According to PET-MAD, on structures that it relaxed and DFT didn't, the (0001) surface of Sc5Hf3 (space group P-6m2) (remark: on the Sc side of (0001), next to Sc) has a barrier to splitting adsorbed CH4 by a learned potential, which relaxed the structures of 0.23 eV, a transition-state energy for splitting CH4 by a learned potential, which relaxed the structures of -0.01 eV and an energy of CH4's fragments side by side by a learned potential, which relaxed the structures of -1.90 eV.